Calculated properties

## NbMoN2 (Imm2)
r²SCAN results
cell parameter a: 2.915 Å
unit-cell parameter b: 11.41 Å
lattice parameter c: 5.035 Å
mass density: 8.599 g/cm³
mean NN distance: 2.200 Å
shortest bond length from Mo to its first coordination sphere: 2.201 Å